Calculated properties

compound, system, theory, remark, isotropic component of the ¹⁷⁷Hf hyperfine tensor [MHz], ¹⁷⁷Hf anisotropic hyperfine parameter b (A∥ = a + 2b) [MHz]
baddeleyite-type HfO2, "point defect Os_Hf, charge -1, spin 1/2, about C1 symmetry, nucleus: Hf with 7 O at 2.05 to 2.23 Å, 3.16 Å from the atom with the most spin", HSE06, hardly checked against measurements for such a metal; the isotropic part lacks core polarization, 18.6, 0.43